* amorphous InGaZnO₄ with a low mass density of 5.24 g cm⁻³, O atom (bonded to 2 In, 1 Ga and 1 Zn; 3.24 Å from the defect) at an O vacancy (charge 0; the missing O was bonded to 2 In and 1 Ga; nearest metals In at 1.7 Å, In at 1.8 Å, Ga at 2.2 Å, Ga at 2.9 Å and In at 3.4 Å): r2SCAN meta-GGA (remark: not checked against measurements; a learned potential made the glass; with the core hole its sign may differ) O 1s XPS binding energy shift (initial-state approximation) referenced to the mean of all O sites in the defect-free film -0.64 eV, change in the atom's initial-state O 1s binding energy on introducing the defect -0.39 eV
* Cl at the Σ9 (114)[1-10] symmetric tilt grain boundary in fcc Ir, substituting for Ir 1.1 Å from the boundary plane, one solute atom per 1.25 nm²: r2SCAN meta-GGA (remark: this method missed its lab check) E_seg vs. substitutional solute in bulk Ir (E_seg < 0: segregation favored) -1.83 eV
* P on S's site beside a vacancy of S in the same plane in free-standing monolayer 2H-WS2: dielectric-dependent range-separated hybrid r²SCAN (remark: such values missed their lab check) ε(0/-) − E_v 1.06 eV, E_c − ε(0/-) 1.87 eV, vacuum-aligned ε(0/-1) -5.37 eV
* the gas-phase dissociative electron attachment e⁻ + SiFClBr → SiFCl + Br⁻: PBE0-D3(BJ)//ωB97X-D3(BJ) (remark: not checked against measurements) 0 K thermochemical limit for the reaction -1.02 eV
* low-cristobalite SiO₂(101) with 4.9 single silanol groups per square nanometre, reaction O-SiMe2(NMe2)* + H2O2 → O-SiMe(NMe2)(OMe)* + H2O (oxidant's insertion; following O-H* + SiMe2(NMe2)2 → O-SiMe2(NMe2)* + HNMe2; the grafted Si is bonded to one O of the surface), surface cell area 1.63 nm²: r²SCAN+rVV10 ZPE contribution to the adsorption energy of the precursor state before reaction 0.08 eV, ΔZPE of reaction (separated reactants → separated products) 0.03 eV
* MgO (Fm-3m), C on O's site, charge +3, spin 1/2, about Cs symmetry, nucleus: Mg with 6 O at 1.99 to 2.15 Å and 1 C at 2.40 Å, 2.4 Å from the atom with the most spin: PBEsol on HSE06 geometries (remark: this charge is never the stable one) ²⁵Mg quadrupolar coupling constant C_Q 1.79 MHz, local spin population from Voronoi analysis 0.004 electrons
* clean α-Al₂O₃(0001), surface O atom (bonded to 3 Al, and to Zr of the adsorbate; 0.1 Å below the adsorbate-free surface's top heavy atom; O-Al 1.82 to 2.02 Å, O-adsorbate Zr 2.14 Å; one of 2 alike) beside intact adsorbed ZrCl4, surface concentration Γ = 0.73 nm⁻²: HSE06 ΔSCF on r²SCAN+rVV10 geometries (remark: its lab check passed, but had no case like this) O 1s BE (vs. E_vac of the adsorbate-free surface, one-point calibration to experiment) 536.37 eV, ΔE_B(O 1s) relative to the substrate line 1.13 eV
* the reaction SiCl3N(C(CH3)(NCH3))(CH3)* → SiCl2N(C(CH3)(NCH3))(CH3)* + Cl* on Si-terminated MnP-type RhSi(011) (axes b < a < c): harmonic transition-state theory on RPBE//rev-vdW-DF2 (remark: the saddle is mainly another motion than the bond's breaking) common logarithm of the rate constant of the back reaction in s⁻¹ per site, at 300 °C and unit coverages -6.5, log10 of the fraction of gas-phase collisions with the surface that lead to reaction at 300 °C -15.7
* polar orthorhombic (Pca21) Hf0.25Zr0.75O2 with Ca on 3.12% of the cation sites and compensating vacancies on 1.56% of the O sites, stress-free, one quasi-random Zr24Hf7CaO63 cell: r²SCAN+rVV10 average Born effective charge of Ca 2.55 e, average Born effective charge of Zr 5.32 e, average Born effective charge of Hf 5.27 e, average Born effective charge of O -2.65 e
* gaseous FeCpMe(CO)⁺, cation of: carbonyl(cyclopentadienyl)(methyl)iron: ωB97M-V//ωB97X-D3(BJ) (remark: a ground state's spin is unsure) spin multiplicity of the ground state 4
* intermediate in the aqueous cleavage of the Si-O bond of Si(CH=CH2)(OH)2-OSiH3 (a cluster model of a low-k film or a silane's monolayer) by water, 3 further explicit waters, in pure water, associative path; at this point: adduct: ωB97M-V/SMD//B3LYP-D4 WBI(Si–O_leaving) 0.54, intrinsic atomic orbital (IAO) charge on the Si center 1.74 e, IAO-derived partial atomic charge on the O being displaced -1.04 e
* the reaction AlBrCl* → AlBr* + Cl* on Al/Sc-terminated Al3Sc(111): harmonic transition-state theory on optB88-vdW//rev-vdW-DF2 (remark: the same calculation in rev-vdW-DF2 missed its lab check on barriers) log10(k_f/s⁻¹) at 200 °C 10.5, log10(k_f/s⁻¹) at 300 °C 10.8, log10(k_f/s⁻¹) at 400 °C 11.1, common logarithm of the rate constant of the back reaction in s⁻¹ per site, at 300 °C and unit coverages 10.5
* cubic diamond (C), substitutional Cd, charge state +1, 3 unpaired electrons: r2SCAN meta-GGA cadmium–carbon distance for the 4 closest carbon neighbors 1.93 angstrom, radial force constant k_r between Cd and each of its 4 nearest C neighbours 23.4 eV/Å²
* electron-attachment-induced cleavage of vapor-phase SiH₂Cl into neutral SiH₂ and the atomic chlorine anion: B2GP-PLYP-D3(BJ)//ωB97X-D3(BJ) (remark: not checked against measurements) 0 K thermochemical limit for the reaction 0.21 eV
* fluorinated rutile SnO2(110), with 9.3 F per nm², reaction Sn* + 4 F* + Sn(acac)2(g) → Sn vacancy + SnF3(acac)(g) + SnF(acac)(g) at a top Sn atom (originally bonded to 5 O and 1 F), 1.29 nm² cell: HSE06-D3(BJ)//r²SCAN+rVV10 (remark: r2SCAN+rVV10 missed its lab check on which materials etch; sensitive to the slab's thickness) net reaction energy per atom removed 5.04 eV
* non-crystalline In–Ga–Zn oxide with [In]:[Ga]:[Zn] = 3:1:1, O atom (bonded to 2 In and 1 Ga; to 2 In and 2 Ga without the defect; 3.57 Å from the defect) at interstitial H (charge +1; as a hydroxyl; nearest metals In at 2.5 Å, In at 2.8 Å, In at 2.9 Å, In at 3.1 Å and In at 3.1 Å): HSE06 on r²SCAN geometries (remark: such values missed their lab check; a learned potential made the glass) ¹⁷O quadrupolar coupling constant C_Q 4.87 MHz